Formula, Space group, Case, Theory, Remark, Result
W on an inner site of N in free-standing monolayer WSi2N4, -, -, DFT-HSE06, such values missed their lab check, ε(0/+1) − Ev 0.39 eV; Ec − ε(0/+1) 2.25 eV; ε(+1/0) vs. vacuum -5.09 eV; ε(-1/0) − Ev 1.87 eV; Ec − ε(-1/0) 0.77 eV; ε(0/-1) vs. vacuum -3.61 eV
Sb on N's site in free-standing monolayer h-BN, -, -, rev-vdW-DF2, such values missed their lab check, ε(0/+1) − Ev -0.53 eV; ε(+1/0) vs. vacuum -6.50 eV; ε(-1/0) − Ev 4.50 eV; ε(0/-1) vs. vacuum -1.47 eV
monoclinic hafnium dioxide, -, "point defect N_i, overall spin moment 1 μB when the defect charge is +2, 0 μB when it is +1", HISS, this method missed its lab check, ε(+1/+2) − Ev 2.63 eV; Ec − ε(+1/+2) 3.94 eV
indium gallium zinc oxide (ZnInGaO4), "R3m, no. 160", point defect Ti_In, HSE06 + a hydrogenic model with r2SCAN's band mass, less sure for a partly filled d or f shell; the host's gap may be too narrow; this method missed its lab check, ε(0/+1) − Ev 3.01 eV; Ec − ε(0/+1) 0.03 eV
O-site N in amorphous In-Ga mixed oxide ([In]:[Ga] = 3:1), -, "first shell of the O site before the defect is introduced: Ga at 1.93 Å, In at 2.14, 2.16 and 2.27 Å", DFT-HSE06, "a learned potential made the glass; not checked against measurements, and a related check on crystals missed; one site in one model", ε(-1/+1) − Ev 1.69 eV
HZO (HfZrO4), "Cmmm, no. 65", point defect C_Zr, r2SCAN with HSE06 band edges + a polaron self-interaction correction, the host's gap may be too narrow; the carriers probably lie mostly on the host's atoms, ε(0/+1) − Ev 0.93 eV; Ec − ε(0/+1) 4.37 eV
α-gallia, "R-3c, no. 167", point defect W_Ga, DD-RSH-CAM, "spin-orbit coupling matters here, and is left out; less sure for a partly filled d or f shell; the host's gap may be too wide", ε(+2/+3) − Ev 3.49 eV; Ec − ε(+2/+3) 2.41 eV; ε(+1/+2) − Ev 4.10 eV; Ec − ε(+1/+2) 1.81 eV; ε(0/+1) − Ev 4.92 eV; Ec − ε(0/+1) 0.98 eV
"nitrogen incorporated in place of oxygen in an amorphous oxide of In, Ga and Zn in the atomic ratio 3:1:2", -, O site originally coordinated by Ga (1.80 Å) and two In (2.07 and 2.24 Å), DFT-r2SCAN, "a learned potential made the glass; not checked against measurements, and a related check on crystals missed; one site in one model", ε(-1/+1) − Ev 1.00 eV
wurtzite GaN, P63mc, "As on N's site next to a vacancy of Ga, in its lowest form at each charge", DFT-r2SCAN, one charge would lose its carrier to a band; not checked against measurements, ε(-3/-2) − Ev 2.61 eV; pressure coefficient of ε(-2/-3) − EV 27 meV/GPa; ∂(E_CBM − ε(-2/-3))/∂P 9 meV/GPa
t-zirconium oxide, -, point defect Pt_i, DFT-HSE06, "a lower state may be missing; spin-orbit coupling matters here, and is left out; less sure for a partly filled d or f shell; the host's gap may be too narrow; this method missed its lab check", ε(+2/+4) − Ev 2.59 eV; Ec − ε(+2/+4) 3.15 eV; ε(0/+2) − Ev 3.53 eV; Ec − ε(0/+2) 2.21 eV
alpha-quartz germanium oxide, -, point defect Ru_Ge, DD-RSH-CAM, not converged with the cell's size; less sure for a partly filled d or f shell; a charge may not be stable; the carriers may be the host's own; the host's gap may be too wide, ε(+3/+4) − Ev 0.23 eV; Ec − ε(+3/+4) 8.44 eV
single Sn adatom on a freestanding 1T-SnS2 monolayer, -, -, rev-vdW-DF2, depends on the cell's size; such values missed their lab check, ε(0/+1) − Ev 0.93 eV; Ec − ε(0/+1) 0.55 eV; ε(+1/0) vs. vacuum -6.01 eV